Computed values

We ran r2SCAN+rVV10 on a single germanium atom on the (110) face of tungsten and found that its adatom–W bond length (shortest) at the most stable site is 2.51 Å, its adatom height at the lowest-energy site, relative to the outermost atom of the clean surface is 1.88 Å, its q_Bader at the most stable adsorption site is -0.39 e and its absolute Hirshfeld spin moment of the adatom at its most stable site is 0.00 μ_B.